Crystal & System & Method & Remark & Result \\
\hline
wurtzite GaN & Be on the Ga site adjacent to Li at an interstitial site, charge 0, atom: Be with 4 N at 1.70 to 1.97 Å and 1 Li at 2.10 Å, part of the defect & PBEsol ΔSCF on r2SCAN geometries & such values missed their lab check, which had only other elements & Be 1s BE shift referenced to the beryllium-on-gallium defect with charge -1 0.68 eV \\
clean Rh(111) & band of the torsion of CH3 bonded to three Rh (one mode per cell) at the reacting site after the step InMe3 → InMe2* + Me*, A$_{cell}$ = 1.0 nm² & rev-vdW-DF2 & such values missed their lab check in r2SCAN+rVV10; the product may have lower forms & ν̃_harm 415 1/cm \\
amorphous InGaZnO4 with 6.9 OH per nm² & band of the skeletal bend at SiH2 bonded to N and O (mixed with the skeletal bend at C bonded to three C and N; rock of CH3 bonded to C; one mode per cell) at the reacting site before the step O-SiH2(NHtBu)* + H2O → O-SiH2(OH)* + tBuNH2 (earlier: SiH2(NHtBu)2 binds at O-H and loses NHtBu as tBuNH2), 1.2 nm² cell & rev-vdW-DF2 & not checked against measurements; one small patch, and a learned potential made the glass & absolute IR intensity A per cell (E-field perpendicular to the surface) 1.5 km/mol \\
Al$_2$O$_3$ (amorphous, 7.2 surface OH per nm²) & C atom (in a molecule with no bond to the surface; bonded to 2 F and C; one of 2 alike) of intact adsorbed hexafluorobutadiene, surface concentration Γ = 0.90 nm⁻² & HSE06 ΔSCF on r2SCAN+rVV10 geometries & not checked against measurements; one small patch, and a learned potential made the glass; the surface is metastable, as it has a lower form & C 1s binding energy minus that of C bonded to 2 F and C in gaseous C$_4$F$_6$ -0.91 eV \\